ordered In0.5Ga0.5Se [R3m, No. 160] by HSE06 => computed Eg^dir 1.27 eV, computed band gap in the presence of spin-orbit coupling 1.23 eV
thallium arsenic selenide [P2_13, No. 198], temperature: 600, bands: hse06, carriers: holes, doping: 19 by phonons at Γ and the response to a field (r2SCAN+rVV10) => static dielectric constant used in AMSET 23.5, effective polar optical phonon energy ħω_po 13 meV
ordered Mg0.5Cd0.5P2 [Pc, No. 7] by r²SCAN => volume 23.2 Å³ per atom
CoNiSi4 [I4_1/amd, No. 141] by r²SCAN => enthalpy of formation -0.42 eV per atom